{"formula": "ZrFeCoGa", "sg": "F-43m, #216", "xc": "DFT-r2SCAN", "DOS at the Fermi level [per eV per atom]": 0.43, "bare electronic specific heat coefficient γ [mJ/(mol K²)]": 4.00}
{"formula": "Ba2Sr7Ca2", "sg": "C2/m", "xc": "DFT-r2SCAN", "DOS at the Fermi level [per eV per atom]": 0.62, "bare electronic specific heat coefficient γ [mJ/(mol K²)]": 15.9}
{"formula": "CoInUS3", "sg": "Cmcm, #63", "xc": "DFT-r2SCAN", "DOS at the Fermi level [per eV per atom]": 0.27, "bare electronic specific heat coefficient γ [mJ/(mol K²)]": 3.78}
{"formula": "KCeB12", "sg": "Fm-3m, #225", "xc": "DFT-r2SCAN", "DOS at the Fermi level [per eV per atom]": 0.10, "bare electronic specific heat coefficient γ [mJ/(mol K²)]": 3.2}
{"formula": "Ca3Ge", "sg": "P2_1/m, #11", "xc": "DFT-r2SCAN", "DOS at the Fermi level [per eV per atom]": 0.06, "bare electronic specific heat coefficient γ [mJ/(mol K²)]": 0.60}
{"formula": "Sr8Ag2Ge", "sg": "Cm", "xc": "DFT-r2SCAN", "DOS at the Fermi level [per eV per atom]": 0.51, "bare electronic specific heat coefficient γ [mJ/(mol K²)]": 13.2}
{"formula": "NiPdCu", "sg": "I4mm, #107", "xc": "DFT-r2SCAN", "DOS at the Fermi level [per eV per atom]": 0.94, "bare electronic specific heat coefficient γ [mJ/(mol K²)]": 6.66}
{"formula": "lanthanum monoxide (LaO)", "sg": "Fddd, #70", "xc": "r2SCAN+rVV10", "DOS at the Fermi level [per eV per atom]": 0.07, "bare electronic specific heat coefficient γ [mJ/(mol K²)]": 0.32}
{"formula": "FeNiRh4Al2", "sg": "P4/mmm, #123", "xc": "DFT-r2SCAN", "DOS at the Fermi level [per eV per atom]": 0.22, "bare electronic specific heat coefficient γ [mJ/(mol K²)]": 4.16}
{"formula": "Ba4AgAu", "sg": "C2/c, #15", "xc": "r2SCAN+rVV10", "DOS at the Fermi level [per eV per atom]": 0.84, "bare electronic specific heat coefficient γ [mJ/(mol K²)]": 11.82}
{"formula": "Sr6Au2Ga", "sg": "Fmmm, #69", "xc": "r2SCAN+rVV10", "DOS at the Fermi level [per eV per atom]": 0.54, "bare electronic specific heat coefficient γ [mJ/(mol K²)]": 11.34}
{"formula": "BaSr2Zn", "sg": "P4mm", "xc": "DFT-r2SCAN", "DOS at the Fermi level [per eV per atom]": 0.70, "bare electronic specific heat coefficient γ [mJ/(mol K²)]": 6.64}
{"formula": "La3Co3Au", "sg": "P2_1/m, #11", "xc": "DFT-r2SCAN", "DOS at the Fermi level [per eV per atom]": 0.86, "bare electronic specific heat coefficient γ [mJ/(mol K²)]": 14.14, "total DOS at the Fermi energy calculated with SOC [per eV per atom]": 0.87}
{"formula": "La2Zn2I", "sg": "R-3m, #166", "xc": "r2SCAN+rVV10", "DOS at the Fermi level [per eV per atom]": 0.30, "bare electronic specific heat coefficient γ [mJ/(mol K²)]": 3.60}
{"formula": "La4FeGe", "sg": "P-1, #2", "xc": "DFT-r2SCAN", "DOS at the Fermi level [per eV per atom]": 0.81, "bare electronic specific heat coefficient γ [mJ/(mol K²)]": 11.40}
{"formula": "SrLa2Ru", "sg": "R-3m, #166", "xc": "DFT-r2SCAN", "DOS at the Fermi level [per eV per atom]": 0.51, "bare electronic specific heat coefficient γ [mJ/(mol K²)]": 4.80}
{"formula": "Sr2Ni2Ge", "sg": "R-3m, #166", "xc": "r2SCAN+rVV10", "DOS at the Fermi level [per eV per atom]": 0.60}
{"formula": "ordered BaGa0.5Al0.5", "sg": "R3m, #160", "xc": "r2SCAN+rVV10", "DOS at the Fermi level [per eV per atom]": 0.39, "bare electronic specific heat coefficient γ [mJ/(mol K²)]": 1.84}
{"formula": "CaIrO4", "sg": "P2_1, #4", "xc": "DFT-r2SCAN", "DOS at the Fermi level [per eV per atom]": 0.09, "bare electronic specific heat coefficient γ [mJ/(mol K²)]": 1.26}
{"formula": "Y2Ga3", "sg": "Cmcm, #63", "xc": "DFT-r2SCAN", "DOS at the Fermi level [per eV per atom]": 0.41, "bare electronic specific heat coefficient γ [mJ/(mol K²)]": 4.85}
{"formula": "CaHfZn", "sg": "P4/nmm", "xc": "DFT-r2SCAN", "DOS at the Fermi level [per eV per atom]": 0.68, "bare electronic specific heat coefficient γ [mJ/(mol K²)]": 4.83}
{"formula": "Ba2Sr3Mg2", "sg": "Cmmm, #65", "xc": "DFT-r2SCAN", "DOS at the Fermi level [per eV per atom]": 0.69, "bare electronic specific heat coefficient γ [mJ/(mol K²)]": 11.41}
{"formula": "Y3Sc3RhSi2", "sg": "Amm2, #38", "xc": "DFT-r2SCAN", "DOS at the Fermi level [per eV per atom]": 0.41, "bare electronic specific heat coefficient γ [mJ/(mol K²)]": 8.73}
{"formula": "Ca5Al2Sn", "sg": "I4/mcm", "xc": "DFT-r2SCAN", "DOS at the Fermi level [per eV per atom]": 0.34, "bare electronic specific heat coefficient γ [mJ/(mol K²)]": 6.40}
{"formula": "Sr3Al", "sg": "P4/mmm", "xc": "DFT-r2SCAN", "DOS at the Fermi level [per eV per atom]": 0.37, "bare electronic specific heat coefficient γ [mJ/(mol K²)]": 3.48}
{"formula": "SrCaZn", "sg": "I4mm, #107", "xc": "DFT-r2SCAN", "DOS at the Fermi level [per eV per atom]": 0.62, "bare electronic specific heat coefficient γ [mJ/(mol K²)]": 4.41}
{"formula": "Ba4Te3", "sg": "R-3m, #166", "xc": "r2SCAN+rVV10", "DOS at the Fermi level [per eV per atom]": 0.26, "bare electronic specific heat coefficient γ [mJ/(mol K²)]": 4.34}
{"formula": "SrY2Ru", "sg": "P4/mmm, #123", "xc": "DFT-r2SCAN", "DOS at the Fermi level [per eV per atom]": 0.16, "bare electronic specific heat coefficient γ [mJ/(mol K²)]": 1.48}
{"formula": "Ba4CaMg3", "sg": "Pmmm, #47", "xc": "DFT-r2SCAN", "DOS at the Fermi level [per eV per atom]": 0.78, "bare electronic specific heat coefficient γ [mJ/(mol K²)]": 14.64}
{"formula": "Fe7ZnAl4", "sg": "P-3m1", "xc": "DFT-r2SCAN", "DOS at the Fermi level [per eV per atom]": 0.45, "bare electronic specific heat coefficient γ [mJ/(mol K²)]": 12.7}
{"formula": "BaSr2Mg", "sg": "P4mm, #99", "xc": "DFT-r2SCAN", "DOS at the Fermi level [per eV per atom]": 0.82, "bare electronic specific heat coefficient γ [mJ/(mol K²)]": 7.72}
{"formula": "VRh3In2", "sg": "P4/mmm, #123", "xc": "DFT-r2SCAN", "DOS at the Fermi level [per eV per atom]": 0.50, "bare electronic specific heat coefficient γ [mJ/(mol K²)]": 7.08}